DFT results

NbCl5 adsorbate on a clean NiAl(110) substrate (non-dissociative adsorption, θ = 1.08 nm⁻²) was studied in vdW-DF2, where its minimum Nb-Ni distance between adsorbate Nb and surface Ni equals 2.56 Å.